sylvanite (AgAuTe$_4$); vdW-DF3-opt2; magnetic moment per atom 0.00 μB per atom
Cs₂PdI₆ (space group Fm3̄m); r2SCAN; magnetic moment per atom 0.00 μB per atom
Mn₂FeMoO₆ (space group P1); r²SCAN+U; magnetic moment per atom 0.00 μB per atom
Cs$_2$ClF (space group R-3m); r²SCAN+rVV10; magnetic moment per atom 0.00 μB per atom